Calculated properties

With r2SCAN meta-GGA, we obtain for a (111) thin film of Au1 In2 (film thickness ~11 Å) an electron work function of 4.2 eV. Calculations on the (100) facet of Au1 Co1 Ge1 Si1 (Pmn21) (d_slab = 3.6 Å) with DFT (PBEsol) yield an electron work function of 4.6 eV. With DFT (PBE), we obtain for the (11-20) facet of C1 Nb2 (P-3m1) (d_slab = 7.8 Å) an electron work function of 3.4 eV. Calculations on the (100) facet of La1 Si2 Ti1 (Pmn21) (d_slab = 9.3 Å) with DFT (PBE) yield an electron work function of 2.9 eV.